According to DFT-HSE06, Hf2SeS [Imma] has a bulk modulus B of 114 GPa.

According to DFT-PBEsol, SrRhAs [P6_3/mmc] has a theoretical band-gap energy of 0.0 eV.